{"compound": "tetragonal perovskite monostrontium ruthenate", "space_group": "I4/mcm", "system": "dilute-limit W incorporation", "method": "r2SCAN", "remark": "it replaces Ru", "E_sol at the solubility limit [eV]": 0.65, "volume change [Å³ per solute atom]": 2.7}
{"compound": "Cu6NbVTe8", "space_group": "P-42m", "system": "F on Te's site, site 4n at 0.25 0.25 0.37", "method": "r2SCAN+rVV10 with HSE06 band edges", "zero-phonon line for electron capture in charge state +1 [eV]": 0.95, "lattice relaxation energy for electron capture by the +1 charge state [eV]": 0.09, "average vibrational quantum for electron capture by a centre of charge +1 [meV]": 32, "lower-bound estimate of the Huang–Rhys parameter S for electron trapping in charge state +1": 2.8, "classical CC-diagram barrier to nonradiative electron trapping by a defect of charge +1 [eV]": 2.03, "emission peak energy for radiative electron capture in charge state +1 [eV]": 0.86}
{"compound": "Bi2MgSe4", "space_group": "R-3m", "system": "Sn on Bi's site", "method": "r2SCAN+rVV10 with HSE06 band edges", "remark": "further charges may be stable", "zero-phonon line for electron capture in charge state 0 [eV]": 0.81, "lattice relaxation energy for electron capture by the 0 charge state [eV]": 0.33, "average vibrational quantum for electron capture by a centre of charge 0 [meV]": 19, "lower-bound estimate of the Huang–Rhys parameter S for electron trapping in charge state 0": 17.2, "classical CC-diagram barrier to nonradiative electron trapping by a defect of charge 0 [eV]": 0.17, "emission peak energy for radiative electron capture in charge state 0 [eV]": 0.48}
{"compound": "MgCd2Te3", "space_group": "Cc", "system": "missing Mg atom, at the chemical potential limit most favorable to the defect", "method": "r2SCAN+rVV10 with HSE06 band edges", "remark": "further charges may be stable", "defect formation energy with EF halfway between the VBM and CBM [eV]": 1.24}
{"compound": "C9H6CoN6O2", "space_group": "C2/m", "system": "(40-1) surface, ending in N (out of C2H4N) over 3 N (out of C2N3), 2 C (out of C2N3), H2N, N, 2 O, C, C2H4 (out of C2H4N) and 2 C", "method": "r2SCAN+rVV10", "surface energy σ [J/m^2]": 0.30}
{"compound": "full-Heusler Ru2MnSi (1 1 1)", "system": "terminated by a half-occupied layer of Si, with Ru beneath", "method": "r2SCAN", "surface energy σ [J/m^2]": 3.08}
{"compound": "CuAlTeS", "space_group": "Cc", "system": "missing Cu atom", "method": "r2SCAN with HSE06 band edges", "E(0/-) - E_VBM [eV]": 0.07, "E_CBM - E(0/-) [eV]": 2.41}
{"compound": "Fe2MoAl", "space_group": "Fm-3m", "system": "(110) surface, ending in Fe2MoAl over Fe2MoAl", "method": "r2SCAN", "surface relaxation Δz of the outer Fe atoms (relative to the slab center, outward positive) [Å]": 0.03, "surface relaxation Δz of the outer Al atoms (relative to the slab center, outward positive) [Å]": 0.05, "surface relaxation Δz of the outer Mo atoms (relative to the slab center, outward positive) [Å]": -0.12}